- ligand exchange [Cd(H2O)7]²⁺ + NO3⁻ ⇄ [Cd(NO3)(H2O)5]⁺ + 2 H2O in aqueous medium, ligand, in any protonation state: nitrate: ωB97M-V/SMD//B3LYP-D4 with 12 explicit outer waters (remark: this method missed its lab check; the method's mean absolute error on like measurements is 1.8 log units) base-10 logarithm of the binding constant K at 25 °C 1.4, ΔG° of reaction at 25 °C -7.9 kJ/mol
- non-crystalline In–Ga–Zn oxide with [In]:[Ga]:[Zn] = 2:1:1, O atom (bonded to 2 In, 1 Ga and 1 Zn; 2.86 Å from the defect) at interstitial H (charge -1; as H on metal; nearest metals Ga at 1.8 Å, In at 2.1 Å, Zn at 2.6 Å, Zn at 2.7 Å and In at 3.0 Å): LAK on r²SCAN geometries (remark: such values missed their lab check; a learned potential made the glass; usually not the lowest form at this charge) ¹⁷O quadrupolar coupling constant C_Q 2.67 MHz
- gaseous La(acnac)3, acnac: 4-methylamino-3-penten-2-onato: PBE0-D3(BJ) d_min(La-N), central atom to ligand 2.556 Å, longest La–N distance from central atom to ligand 2.594 Å, d_min(La-O), central atom to ligand 2.344 Å, longest La–O distance from central atom to ligand 2.355 Å, intrinsic atomic orbital charge on the central La 1.29 e, Bader charge of the central La atom 2.25 e
- reactant complex of the gas-phase reaction HfCp2Cl2 + cyclo[OSiH2OSiH2] → Hf(OSiH2OSiH2Cl)Cp2Cl, singlet; second reactant: a molecular model of a siloxane ring of two Si; surface modeled: silica: ωB97M-V//ωB97X-D3(BJ) (remark: not checked against measurements) H(298 K) − ΣH(free reactants, 298 K) -54.4 kJ/mol
- non-crystalline In–Ga–Zn oxide with [In]:[Ga]:[Zn] = 4:1:1, O atom (neighbours Ga at 1.85 Å (which has 3 O), Zn at 2.04 Å (4 O), Ga at 2.09 Å (5 O), In at 2.21 Å (5 O); 2.8 Å from the defect) at an O vacancy (charge +1; the missing O was bonded to 1 In, 1 Ga and 2 Zn; nearest metals Ga at 1.7 Å, Zn at 2.3 Å, In at 2.4 Å, Zn at 2.5 Å and Zn at 3.3 Å): LAK on r²SCAN geometries (remark: a learned potential made the glass; it may ionize in a larger cell; this form is never the stable one in HSE06) spin-up minus spin-down s-electron count in the atomic PAW sphere 0.005 electrons, p contribution to the atom's net spin in its projector augmented-wave (PAW) sphere 0.046 electrons
- the gas-phase dissociative ionization e⁻ + Ru(allyl)Cl(CO)2 → RuCl(CO)2 + allyl⁺ + 2 e⁻: B2GP-PLYP-D3(BJ)//ωB97X-D3(BJ) (remark: not checked against measurements) 0 K thermochemical limit for the reaction 10.49 eV
- aqueous Si-Ge scission with F⁻ as the etching species (SiH(GeH3)(OH)-GeH3 cluster for SiGe), 3 added explicit waters, c(etchant) = 1 mol/L, along the associative path: r²SCAN-D4/SMD//B3LYP-D4 (remark: this method missed its lab check; the change with temperature is unreliable; ωB97M-V's barriers for Ge and SiGe are far above those from measured etch rates) log10 of the Eyring rate constant per bond (s⁻¹) at 80 °C and 1 M etchant 5.9
- [Zn(C2O4)(OH)(H2O)2]⁻ anion in water, distorted trigonal bipyramidal, singlet, ligand bound by 2 carboxyl O; ligand, in any protonation state: oxalate: ωB97M-V/SMD//B3LYP-D4 with no outer waters partial charge on Zn from IAO population analysis 1.55 e, intrinsic atomic orbital charge on the oxalate ligand -1.83 e, ⟨q_IAO⟩ of the H₂O ligands 0.06 e, net charge of the coordinated OH group in the intrinsic atomic orbital basis -0.84 e, IAO partial charge of the most positively charged hydrogen atom 0.434 e